Calculated properties

At the r2SCAN level, Cu2 Ge12 La1 Sr1 (I4/mmm, #139) ((100) plane strained biaxially by +1%) shows a unit cell dimension c of 13.45 Å, a D_calc of 6.146 g cm⁻³, an average nearest-neighbor distance of 2.603 Å, a minimum distance from Cu to its nearest neighbors of 2.606 Å, a longest Cu–X distance (X = first-shell neighbor) of 2.924 Å and a strain perpendicular to the (100) plane of -1.342 %.